DFT results

DFT (PBE) run on K2AuAs [Cmcm] finished: density = 4.72 g/cm³, energy above competing phases = -50 meV/atom, cohesive energy = 2.47 eV/atom
r2SCAN meta-GGA run on Hf7 Ir3 [P6_3mc, no. 186] finished: density = 14.74 g/cm³, cohesive energy = 7.25 eV/atom, states at Fermi level = 0.82 per eV per atom
r2SCAN meta-GGA run on N3 Na4 Re1 [Cc, no. 9] finished: density = 4.07 g/cm³, energy above competing phases = -16 meV/atom, cohesive energy = 3.70 eV/atom
r2SCAN meta-GGA run on Mo1 Nb1 Ti1 [P-3m1, no. 164] finished: density = 7.86 g/cm³, energy above competing phases = 35 meV/atom, cohesive energy = 5.63 eV/atom, states at Fermi level = 1.24 per eV per atom
r2SCAN+rVV10 run on Cs1 P1 Zn1 [P6_3/mmc, no. 194] finished: density = 4.58 g/cm³, energy above competing phases = -78 meV/atom, cohesive energy = 2.55 eV/atom
r2SCAN meta-GGA run on Cd1 O4 Rh2 [Fd-3m, no. 227] finished: density = 7.46 g/cm³, energy above competing phases = -52 meV/atom, cohesive energy = 4.38 eV/atom
r2SCAN+rVV10 run on Cl9 Rb3 Zr2 [R-3c, no. 167] finished: density = 3.25 g/cm³, energy above competing phases = 12 meV/atom, cohesive energy = 4.14 eV/atom
r2SCAN meta-GGA run on epsilon-vanadyl phosphate [Cc, no. 9] finished: density = 3.29 g/cm³, energy above competing phases = -72 meV/atom, cohesive energy = 5.61 eV/atom